Formula & Space group & System & Functional & Remark & Substitutional energy [eV] \\
\hline
Pt₆CuSb & No. 123 & Co substituting for Pt (next to 4 Cu and 8 Pt), sublattice concentration 1/24 & SevenNet-l3i5 (machine-learned potential) & - & 0.19 \\
cubic ZrV₂O₇ & No. 205 & Lu substituting for Zr, sublattice concentration 1/4 & DFT (PBEsol) & - & 2.44 \\
Nb₃S₄ & No. 176 & Al substituting for Nb, sublattice concentration 1/12 & DFT (PBEsol) & - & 1.41 \\
La₂Ir₄GeAs₃ & No. 115 & Sn substituting for Ge, sublattice concentration 1/4 & HSE06 hybrid DFT & - & 1.03 \\
SrCa₂Zn₂ & No. 12 & Na substituting for Sr, sublattice concentration 1/5 & r²SCAN+SOC & doubtful: it includes the strain energy of another functional's geometry & 0.34 \\
Cu₂Al₃ & No. 164 & Cd substituting for Cu, sublattice concentration 1/12 & PBEsol+D3(BJ) & doubtful: it includes the strain energy of another functional's geometry & 1.93 \\
VTe₂ & No. 164 & Pt substituting for vanadium, sublattice concentration 1/9 & PET-OMat-S (machine-learned potential) & doubtful: it includes the strain energy of another functional's geometry & -0.37 \\
Ge₃N₄ & No. 141 & Pt substituting for Ge (6-fold site), sublattice concentration 1/12 & MACE-MPA-0 (machine-learned potential) & - & 2.11 \\